DFT results

Q: What does PBEsol+SOC give for ordered YCuGe0.5Sn0.5 (space group P-6m2, hexagonal) (in the unit cell of La2Cu2GeSn)?
A: The density of states within about 0.2 eV of the Fermi level is 0.473 states/eV per atom.

Task: estimate the LDA result for YTi2Fe3 (space group P4/mmm, tetragonal).
Answer: density of states within about 0.2 eV of the Fermi level 0.746 states/eV per atom